Within r²SCAN ΔSCF on r²SCAN+rVV10 geometries, a surface Ta atom (bonded to H and 10 Ta, and to Si of the adsorbate; 0.1 Å above the adsorbate-free surface's top heavy atom) beside reacted SiH(NMe2)3 (split into C6H18N3Si (on Ta) and H (on Ta)) on adsorbate-free Ta(110) (areal coverage of 0.81 per square nanometer) (remark: its lab check passed, but had no case like this; other products may be lower) is found to have a BE(Ta 4f7/2) relative to the Fermi edge with single-line experimental calibration of 21.89 eV, a Ta 4f7/2 BE shift from the substrate signal of 0.32 eV, an initial-state term of ΔEB(Ta 4f7/2) relative to the substrate line of 0.31 eV and a relaxation contribution to the Ta 4f7/2 chemical shift with respect to the substrate peak of 0.01 eV.